| Formula | Space group | Functional | Lattice parameter a [Å] | Unit-cell edge length c [Å] | ρ [g cm⁻³] | Average nearest-neighbour interatomic distance [Å] |
|---|---|---|---|---|---|---|
| CdHgZn4S6 | P3m1 | HSE | 3.935 | 19.52 | 4.866 | 2.390 |
| ScAgTe2 | R3m | HSE | 4.253 | 22.46 | 5.778 | 2.806 |